Calculated properties

With DFT (r2SCAN), we obtain for the bound B–vacancy pair, with the vacancy on the Al site, in TiAl3 (I4/mmm, #139) (energetically preferred site on the aluminum sublattice, boron adjacent to 4 Ti and 8 Al) a ħω_min of the three B normal modes (frozen host) of 13 meV, a B vibrational energy ħω (middle of three modes, frozen host lattice) of 39 meV and a highest vibrational mode energy ħω of B (host atoms fixed) of 39 meV.

With DFT (r2SCAN), we obtain for an interstitial B atom in WSi2 (I4/mmm, #139) (ground-state configuration, B adjacent to 4 Si and 4 W) a ħω_min of the three B normal modes (frozen host) of 60 meV, a B vibrational energy ħω (middle of three modes, frozen host lattice) of 86 meV and a highest vibrational mode energy ħω of B (host atoms fixed) of 86 meV.

With DFT (r2SCAN), we obtain for B trapped at a vacancy of N in TaN (P-6m2) (B next to 6 Ta) a ħω_min of the three B normal modes (frozen host) of 85 meV, a B vibrational energy ħω (middle of three modes, frozen host lattice) of 85 meV and a highest vibrational mode energy ħω of B (host atoms fixed) of 97 meV.

With DFT (r2SCAN), we obtain for the bound B–vacancy pair, with the vacancy on the Ni site, in NiAl (Pm-3m, #221) (B coordination: 8 Al + 6 Ni) a ħω_min of the three B normal modes (frozen host) of 33 meV, a B vibrational energy ħω (middle of three modes, frozen host lattice) of 33 meV and a highest vibrational mode energy ħω of B (host atoms fixed) of 33 meV.

With DFT (r2SCAN), we obtain for the bound B–vacancy pair, with the vacancy on the Sc site, in Al3Sc (Pm-3m, #221) (B coordination: 4 Al + 1 Sc) a ħω_min of the three B normal modes (frozen host) of 34 meV, a B vibrational energy ħω (middle of three modes, frozen host lattice) of 78 meV and a highest vibrational mode energy ħω of B (host atoms fixed) of 78 meV.

With DFT (r2SCAN), we obtain for an interstitial B atom in Al (Fm-3m, #225) (ground-state configuration, B adjacent to 6 Al) a ħω_min of the three B normal modes (frozen host) of 70 meV, a B vibrational energy ħω (middle of three modes, frozen host lattice) of 70 meV and a highest vibrational mode energy ħω of B (host atoms fixed) of 70 meV.

With DFT (r2SCAN), we obtain for an interstitial B atom in TiN (Fm-3m, #225) (ground-state configuration, B adjacent to 3 N and 1 Ti) a ħω_min of the three B normal modes (frozen host) of 98 meV, a B vibrational energy ħω (middle of three modes, frozen host lattice) of 98 meV and a highest vibrational mode energy ħω of B (host atoms fixed) of 98 meV.

Calculations on an interstitial B atom in W (Im-3m, #229) (ground-state configuration, B adjacent to 6 W) with DFT (r2SCAN) yield a ħω_min of the three B normal modes (frozen host) of 77 meV, a B vibrational energy ħω (middle of three modes, frozen host lattice) of 77 meV and a highest vibrational mode energy ħω of B (host atoms fixed) of 129 meV.

With DFT (r2SCAN), we obtain for interstitial B (B_i) diffusion in TaC (Fm-3m, #225) (B in 2-fold C coordination at the rate-determining saddle point for three-dimensional diffusion) a lower B vibrational frequency ħω normal to the jump path in a rigid host lattice of 123 meV and a higher B vibrational frequency ħω normal to the jump path in a rigid host lattice of 133 meV.

Calculations on the bound B–vacancy pair, with the vacancy on the Ni site, in Ni3Al (Pm-3m, #221) (B coordinated by 5 Ni) with DFT (r2SCAN) (remark: run without spin, though r2SCAN would give the crystal moments) yield a ħω_min of the three B normal modes (frozen host) of 40 meV, a B vibrational energy ħω (middle of three modes, frozen host lattice) of 85 meV and a highest vibrational mode energy ħω of B (host atoms fixed) of 85 meV.

Calculations on B migration by the interstitial mechanism in Ru (P63/mmc) (at the highest saddle for diffusion in three dimensions, B next to 6 Ru) with DFT (r2SCAN) yield a lower B vibrational frequency ħω normal to the jump path in a rigid host lattice of 34 meV and a higher B vibrational frequency ħω normal to the jump path in a rigid host lattice of 143 meV.

With RPBE, we obtain for an interstitial B atom in Co (P63/mmc, #194) (ferromagnetic phase, B at its ground-state site, 6 Co in its first shell) a ħω_min of the three B normal modes (frozen host) of 80 meV, a B vibrational energy ħω (middle of three modes, frozen host lattice) of 80 meV and a highest vibrational mode energy ħω of B (host atoms fixed) of 84 meV.

With DFT (r2SCAN), we obtain for interstitial B in RhSi (Pnma) (most stable site, B next to 4 Si and 5 Rh) a ħω_min of the three B normal modes (frozen host) of 44 meV, a B vibrational energy ħω (middle of three modes, frozen host lattice) of 65 meV and a highest vibrational mode energy ħω of B (host atoms fixed) of 73 meV.

With DFT (r2SCAN), we obtain for interstitial B (B_i) diffusion in NiSi (Pnma, #62) (B surrounded by 2 Ni and 2 Si at the rate-determining saddle point for three-dimensional diffusion) a lower B vibrational frequency ħω normal to the jump path in a rigid host lattice of 82 meV and a higher B vibrational frequency ħω normal to the jump path in a rigid host lattice of 114 meV.

With DFT (r2SCAN), we obtain for interstitial B (B_i) diffusion in Mo (Im-3m, #229) (B in 4-fold Mo coordination at the rate-determining saddle point for three-dimensional diffusion) a lower B vibrational frequency ħω normal to the jump path in a rigid host lattice of 88 meV and a higher B vibrational frequency ħω normal to the jump path in a rigid host lattice of 88 meV.

With DFT (r2SCAN), we obtain for one boron atom captured by a single vacancy in Cu (Fm-3m, #225) (B coordinated by 12 Cu) a ħω_min of the three B normal modes (frozen host) of 13 meV, a B vibrational energy ħω (middle of three modes, frozen host lattice) of 13 meV and a highest vibrational mode energy ħω of B (host atoms fixed) of 13 meV.